DFT results

| compound | space group | case | functional | remark | result |
|---|---|---|---|---|---|
| diamond cubic Si | Fd-3m | Al on Si's site next to interstitial C, charge 0, C2v symmetry, local vibrational mode: the highest of 3 | RPBE at r2SCAN's lattice | - | harmonic vibrational frequency (64-site supercell, single k-point) 963 cm^-1 |
| α-cristobalite SiO2(101) with 4.9 single silanols per nm² | - | band of the O-H stretch of OH bonded to Si (2 modes per cell) at the reacting site before the step Mo(CO)6 → Mo(CO)5* + CO, 1.6 nm² cell | PBEsol | such values missed their lab check in r2SCAN+rVV10 | ω_harm (intensity-weighted mean) 3586 cm^-1 |